[HSE06 hybrid DFT] cubic yttrium oxide (space group No. 206), substitutional Zn impurity at the Y site (remark: some electrons of Zn_Y(-3) may be the host's own): (1-/3-) CTL above the VBM = 5.34 eV, (1-/3-) CTL below the CBM = 0.32 eV
[HSE06 hybrid DFT] LaPS4 (space group No. 142), H interstitial (remark: further charges may be stable): (1+/1-) CTL above the VBM = 2.43 eV, (1+/1-) CTL below the CBM = 1.11 eV
[r2SCAN with HSE06 band edges] ordered AgGa0.5Al0.5O2 (space group No. 164), substitutional Dy impurity at the Ag site (remark: further charges may be stable; 4f levels left out): (2+/1+) CTL above the VBM = 1.99 eV, (2+/1+) CTL below the CBM = 0.44 eV, (1+/0) CTL above the VBM = 2.35 eV, (1+/0) CTL below the CBM = 0.07 eV
[r2SCAN+rVV10 with HSE06 band edges] AsBaCaMgP (space group No. 36), substitutional La impurity at the Ca site (remark: further charges may be stable): (1+/0) CTL above the VBM = 1.29 eV, (1+/0) CTL below the CBM = 0.02 eV
[r2SCAN with HSE06 band edges] BaN2O2Si2 (space group No. 60), N-on-Si antisite defect: (1+/1-) CTL above the VBM = 2.44 eV, (1+/1-) CTL below the CBM = 2.00 eV, (1-/2-) CTL above the VBM = 3.34 eV, (1-/2-) CTL below the CBM = 1.10 eV, (2-/3-) CTL above the VBM = 4.42 eV, (2-/3-) CTL below the CBM = 0.02 eV
[DD-RSH-CAM] beta-magnesium sulfate, substitutional C impurity at the O site, 8d: 0.12, 0.07, 0.34: (2+/1+) CTL above the VBM = 4.62 eV, (2+/1+) CTL below the CBM = 6.22 eV, (1+/0) CTL above the VBM = 5.37 eV, (1+/0) CTL below the CBM = 5.47 eV, (0/1-) CTL above the VBM = 6.28 eV, (0/1-) CTL below the CBM = 4.56 eV
[DD-RSH-CAM] sodium ditellurite (space group No. 15), H interstitial: (1+/0) CTL above the VBM = 4.04 eV, (1+/0) CTL below the CBM = 1.35 eV, (0/1-) CTL above the VBM = 4.22 eV, (0/1-) CTL below the CBM = 1.18 eV
[r2SCAN+rVV10 with HSE06 band edges] ordered GeSe0.75S0.25 (space group No. 2), substitutional As impurity at the Ge site, Wyckoff site 2i, x = 0.24, y = 0.87, z = 0.38: (1+/1-) CTL above the VBM = 0.86 eV, (1+/1-) CTL below the CBM = 0.59 eV
[HSE06 hybrid DFT] ordered Ge0.5Si0.5O2 (space group No. 152), missing O atom, crystallographic site 6c, frac. coords. [0.11, 0.7, 0.28] (remark: further charges may be stable): (2+/0) CTL above the VBM = 2.56 eV, (2+/0) CTL below the CBM = 3.95 eV
[HSE06 hybrid DFT] paratellurite (tellurium dioxide), substitutional Ho impurity at the Te site (remark: 4f levels left out): (3+/2+) CTL above the VBM = 0.37 eV, (3+/2+) CTL below the CBM = 3.79 eV
[r2SCAN with HSE06 band edges] AGGS (space group No. 82), missing Ga atom (remark: further charges may be stable): (1-/2-) CTL above the VBM = 1.81 eV, (1-/2-) CTL below the CBM = 1.26 eV, (2-/3-) CTL above the VBM = 2.02 eV, (2-/3-) CTL below the CBM = 1.05 eV
[PBE0] beta-gallium oxide, substitutional N impurity at the O site neighboring a substitutional Ge impurity at the Ga site (remark: the host may rearrange around Ge_Ga–N_O(+3)): (3+/2+) CTL above the VBM = 1.15 eV
[HSE06 hybrid DFT] magnesium selenate (space group No. 62), substitutional C impurity at the O site, 8d: 0.12, 0.05, 0.33 (remark: further charges may be stable): (4+/2+) CTL above the VBM = 0.46 eV, (4+/2+) CTL below the CBM = 5.17 eV, (2+/1+) CTL above the VBM = 2.53 eV, (2+/1+) CTL below the CBM = 3.10 eV, (1+/2-) CTL above the VBM = 4.64 eV, (1+/2-) CTL below the CBM = 0.99 eV
[r2SCAN with HSE06 band edges] yttrium scandate (space group No. 185), substitutional Co impurity at the Sc site: (2+/1+) CTL above the VBM = 0.68 eV, (2+/1+) CTL below the CBM = 4.20 eV, (1+/0) CTL above the VBM = 1.28 eV, (1+/0) CTL below the CBM = 3.60 eV, (0/1-) CTL above the VBM = 2.23 eV, (0/1-) CTL below the CBM = 2.65 eV
[HSE06 hybrid DFT] ordered Mg0.75Hg0.25Se (space group No. 215), substitutional Cr impurity at the Mg site: (2+/1+) CTL above the VBM = 0.01 eV, (2+/1+) CTL below the CBM = 2.32 eV, (1+/0) CTL above the VBM = 0.82 eV, (1+/0) CTL below the CBM = 1.51 eV
[r2SCAN+rVV10 with HSE06 band edges] HgZnTe2 (space group P-4m2), La on Hg's site: (1+/0) CTL above the VBM = 0.96 eV, (1+/0) CTL below the CBM = 0.00 eV
[PBE0] HfSiO4 (space group I41/amd), La on Hf's site next to Y on Hf's site (remark: a lower state of La_Hf–Y_Hf(+1) may be missing): (1+/0) CTL above the VBM = 0.62 eV
[r2SCAN with HSE06 band edges] As4Ga4SZn (space group No. 160), substitutional O impurity at the As site, Wyck. 3a, frac. coords. 0 0 0.95: (1+/0) CTL above the VBM = 1.10 eV, (1+/0) CTL below the CBM = 0.33 eV, (0/1-) CTL above the VBM = 1.21 eV, (0/1-) CTL below the CBM = 0.22 eV
[HSE06 hybrid DFT] c-silicon, Na interstitial neighboring C on a lattice site (remark: the host may rearrange around C_Si–Na_i(-1)): (1+/1-) CTL above the VBM = 0.88 eV, (1+/1-) CTL below the CBM = 0.26 eV
[r2SCAN with HSE06 band edges] BeMgS2 (space group No. 122), substitutional Li impurity at the Be site (remark: further charges may be stable): (0/1-) CTL above the VBM = 1.04 eV, (0/1-) CTL below the CBM = 3.14 eV
[r2SCAN+rVV10 with HSE06 band edges] Ga2Se4Sn (space group No. 66), missing Se atom, Wyckoff position 8l (0.23, 0.92, 0) (remark: further charges may be stable; The perfect crystal gains by a distortion that a defect or a carrier set off in another calculation, so it is probably unstable at 0 K, and these numbers are for the undistorted form): (2+/0) CTL above the VBM = 0.79 eV, (2+/0) CTL below the CBM = 1.22 eV
[HSE06 hybrid DFT] kermesite (antimony oxysulfide), substitutional Sn impurity at the Sb site, Wyckoff site 2i, x = 0.33, y = 0.85, z = 0.59 (remark: further charges may be stable): (1+/1-) CTL above the VBM = 0.74 eV, (1+/1-) CTL below the CBM = 1.22 eV
[r2SCAN with HSE06 band edges] CuLaS2 (space group No. 14), missing S atom, crystallographic site 4e, x/a = 0.42, y/b = 0.12, z/c = 0.72 (remark: further charges may be stable): (2+/0) CTL above the VBM = 1.17 eV, (2+/0) CTL below the CBM = 1.03 eV, (0/1-) CTL above the VBM = 1.84 eV, (0/1-) CTL below the CBM = 0.35 eV, (1-/2-) CTL above the VBM = 1.99 eV, (1-/2-) CTL below the CBM = 0.20 eV
[HSE06 hybrid DFT] MoSeS (space group P-3m1), F on S's site: (1+/0) CTL above the VBM = 0.42 eV, (1+/0) CTL below the CBM = 0.88 eV